Calculated properties

[r2SCAN+rVV10] TMSDMA on the clean Au(111) surface, intact molecule, surface coverage 0.86 nm^-2 (remark: the real surface's reconstruction is left out): shortest bond from adsorbate N to surface Au = 2.69 angstrom, largest Si-N bond length change, adsorbed minus free molecule = 0.053 angstrom, largest C-N bond length change, adsorbed minus free molecule = 0.019 angstrom